DFT results

orthorhombic PtAuCuIn (F222, #22) | GAM | computed band gap 0.00 eV
TiCrSe2 (P-31m) | LDA (remark: doubtful: it includes the strain energy of another functional's geometry) | energy of mixing from TiSe and CrSe in the P63/mmc structure 31.84 meV/atom